DFT results

compound  case  method  remark  harmonic wavenumber of the band's lowest mode [cm-1]  harmonic wavenumber of the band's highest mode [cm-1]
low-cristobalite SiO2(101) (single-silanol coverage: 4.9 nm⁻²)  band of the antisymmetric C-H stretch of CH3 bonded to Si (6 modes per cell) at the reacting site after the step Hf-O-H* + SiMe3(NMe2) → Hf-O-SiMe3* + HNMe2 (earlier: HfCl4 binds at O-H and loses Cl as HCl, then H2O replaces the grafted group's Cl with OH, releasing HCl (three times)), 1.6 nm² surface cell  r²SCAN+rVV10  such values missed their lab check in r2SCAN+rVV10; the product may have lower forms  3087  3103